DFT results

| Formula | Symmetry | Case | Functional | Cell parameter a [Å] | Lattice parameter b [Å] | Cell parameter along the c axis [Å] | Average bond length at the dopant site (4 nearest neighbors) [Å] | Relative change in volume per atom [%] |
|---|---|---|---|---|---|---|---|---|
| Lu2SiO5 | P21/c | Co substituting for Si, 1 in 4 | r2SCAN | 9.113 | 6.646 | 6.646 | 1.787 | 1.902 |